formula  symmetry  method  ρ_calc [g/cc]  cohesion energy [eV atom⁻¹]
orthorhombic Mn₃Fe₂Se₆  Pmm2, #25  r²SCAN  4.52  3.75